## C24H10F24N10Ir2 (P-1, no. 2)
HSE06 results
calculated smallest direct gap: 4.299 eV

## CuGaSTe (Cc)
HSE06 results
ΔEf: -0.54 eV atom⁻¹

## ScZr5 (Cm), at 1 GPa
PBEsol results
remark: doubtful: the average over energy may be far from the value at the Fermi level itself, and can even change the other way
density of states within about 0.2 eV of the Fermi energy: 0.767 states/eV per atom

## Al6AgCoRu2 (Amm2, no. 38)
PBEsol results
volume: 13.7 A^3/atom

## Cs2NiTe2 (C2/m)
PBEsol results
calculated energy gap: 0.42 eV

## TiNiSi-type PtTiGe, +4.5% shear deformation between [001] and [100]
TM results
remark: doubtful: the average over energy may be far from the value at the Fermi level itself, and can even change the other way
density of states within about 0.4 eV of the Fermi energy: 0.455 states/eV per atom

## Cu2Mg2CsAs3 (Pmmm, no. 47)
PBEsol results
density of states within about 0.2 eV of the Fermi energy: 0.452 states/eV per atom

## PdPt2NiSc4 (R-3m, no. 166)
r2SCAN results
volumetric mass density: 8.814 g/cm³
nearest-neighbor distance averaged over all atoms: 2.779 Å
lattice parameter a: 4.609 Å
lattice constant c: 22.58 Å
mean Ni-site bond distance (CN = 8): 2.798 Å